Computed values

Within mTASK, the (010) surface of Ag2SiTe3 (Cmc21) (11.4 Å film) is found to have a VBM depth below vacuum of 5.04 eV.

A (110) film of Ti2NbRu3 (about 9 Å thick ({110} on the underlying cubic axes), with Co for the outermost Ru) was studied in PBEsol, where its avg. NN distance r_NN equals 2.505 Å, its height difference Δz between the highest and lowest atoms equals 6.556 Å and its nearest-neighbour separation between a substitutional atom and the host film equals 2.363 Å.

ordered Sr0.5Ca0.5Ru2Ga5 (C2/m) was studied in HSE06, where its N(E) within ~0.4 eV of E_F equals 0.391 states/eV per atom and its maximum phonon frequency at Γ (simulation cell) equals 325.2 cm-1.

Within r2SCAN, the MgIn3Sn2(010) surface (Cmmm) (14.3 Å film) is found to have an avg. NN distance r_NN of 3.166 Å, a separation of the film's two opposite outermost atomic planes of 11.92 Å and a minimum atomic pair distance r_min of 3.075 Å.

Co2PtNi2 (R-3m) was studied in PBEsol (remark: without LO-TO splitting), where its top zone-centre optical mode equals 294 cm-1.

A carbon substitutional on oxygen (CO) (next to 1 Ge) in Bi2Ge3O9 (P63/m) (1 in 18) was studied in PBEsol, where its net spin magnetic moment per cell equals 2 μB and its largest local magnetic moment (spin contribution) equals 0.970 μB.

Within r2SCAN+D3(BJ), an ultrathin sheet of AlPSiS (P3m1) (1 layer) is found to have a formation enthalpy of -0.57 eV per atom.

MgPb3S2Se2 (R3m) was studied in PET-MAD-S 1.6 (machine-learned potential), where its elastic constant C44 equals 38.70 GPa, its Voigt-Reuss-Hill Poisson ratio ν_VRH equals 0.293, its longitudinal wave velocity of the polycrystalline aggregate equals 3.615 km s⁻¹, its transverse wave speed c_T in a polycrystalline solid equals 1.955 km s⁻¹ and its elastic-constant Debye temperature T_D equals 219.9 K.

the Sc3Se2S(001) surface (Immm) (22.8 Å film) was studied in HSE06 (remark: doubtful: it includes the strain energy of another functional's geometry), where its surface energy σ equals 0.68 J/m^2.

A tellurium substitutional on selenium (TeSe) (site 1 of 3) in Ta5Se8 (C2/m) (1 in 16) was studied in TASK, where its N(E) within ~0.4 eV of E_F equals 0.435 states/eV per atom.

The (11-20) surface of hexagonal La2O2S (P-3m1) (8.0 Å film) was studied in r2SCAN, where its surface energy σ equals 0.99 J/m^2.

A neutral silicon-site vacancy (VSi) (4-fold site) in a sheet of Si2Te3 (30-atom cell) was studied in r2SCAN, where its N(E) within ~0.4 eV of E_F equals 0.318 states/eV per atom.

A neutral O interstitial in Y2SbTe (R-3m) (28-atom cell, from the pure elements) was studied in SevenNet-0 (machine-learned potential), where its formation energy equals -4.28 eV.

the VPdS2(11-20) surface (P-6m2) (4.6 Å film) was studied in HSE06 (remark: doubtful: it includes the strain energy of another functional's geometry), where its surface energy σ equals 1.08 J/m^2.

MoCu3Se4 (P-43m) was studied in r2SCAN, where its N(E) within ~0.4 eV of E_F equals 0.723 states/eV per atom.

Within HSE06+D3, an ultrathin sheet of Sn2TeSe6 (C2/m) (2 layers) is found to have a calculated minimum vertical band gap of 1.608 eV.

the K2LiScCl6(100) surface (I4/m) (13.8 Å film) was studied in r2SCAN, where its surface energy σ equals 0.32 J/m^2.

Within HISS, a neutral rhodium antisite on the magnesium site (RhMg) (13-fold site) in Mg6RhAg (I4/mmm) (72-atom cell) is found to have a N(E) within ~0.4 eV of E_F of 0.294 states/eV per atom.

Tl2VCl3F3 (Fmm2) was studied in SCAN, where its largest local magnetic moment (spin contribution) equals 0.955 μB.

the Hf2PtSi2(100) surface (P4/mbm) (9.5 Å film) was studied in PBEsol, where its N(E) within ~0.2 eV of E_F equals 0.468 states/eV per atom.

A film, in (110) orientation, of Ta5W4Ru (about 9 Å thick) was studied in vdW-DF2, where its N(E) within ~0.2 eV of E_F equals 0.770 states/eV per atom.

Within HISS, CaCdPH (P63mc) is found to have a calculated minimum vertical band gap of 2.724 eV and a directional harmonic mean hole mass ⟨1/m_h*⟩⁻¹ of 0.696 m_e.

Within r2SCAN, a neutral sulfur self-interstitial (S_i) in La2GeS5 (Pbam) (32-atom cell, from the pure elements) is found to have a formation energy of 1.32 eV.

Within HSE06, a neutral oxygen-site vacancy (VO) (site 5 of 5) in Ba2OsHO6 (Cm) (30-atom cell) (remark: not the ground state; doubtful) is found to have a calculated max. energy gap near E_F of 0.388 eV.

S substituting for Ga (3-fold site) in FeGa3 (P42/mnm) (1 in 24) was studied in r2SCAN+rVV10 (remark: doubtful), where its net spin magnetic moment per cell equals 1 μB and its largest local magnetic moment (spin contribution) equals 0.868 μB.

Within BLYP, a neutral molybdenum-site vacancy (VMo) in ordered Mg0.5Zn0.5MoN2 (P-3m1) (32-atom cell) (remark: doubtful: the moment doesn't fit the electron count, so bands are partly filled on this k-mesh) is found to have a net spin magnetic moment per cell of 0.578 μB and a largest local magnetic moment (spin contribution) of 0.123 μB.

An indium substitutional on magnesium (InMg) (7-fold site) in Mg4PdZn2 (R-3m) (1 in 16) was studied in PBEsol, where its N(E) within ~0.4 eV of E_F equals 0.331 states/eV per atom.

Within HSEsol, the Hf2Zr3Rh3(100) surface (Immm) (5.1 Å film) is found to have a N(E) within ~0.2 eV of E_F of 0.508 states/eV per atom.

A titanium substitutional on iridium (TiIr) in CuIrS2 (P21/m) (1 in 8) was studied in HSE06 (remark: doubtful), where its calculated max. energy gap near E_F equals 1.534 eV.

A neutral Cu vacancy (site 3 of 3) in TaNbCu2Al2 (Amm2) (36-atom cell) was studied in r2SCAN, where its average outward displacement of the defect's nearest neighbors equals -0.025 Å and its largest displacement magnitude among host-lattice atoms equals 0.161 Å.

Within PET-MAD-S 1.6 (machine-learned potential), PdTl2Cl6 (Fm-3m) is found to have a formation enthalpy of -0.94 eV per atom.

A neutral arsenic-site vacancy (VAs) in ordered HfAs0.5P0.5 (P63/mmc) (32-atom cell) was studied in r2SCAN, where its average outward displacement of the defect's nearest neighbors equals 0.054 Å and its largest displacement magnitude among host-lattice atoms equals 0.063 Å.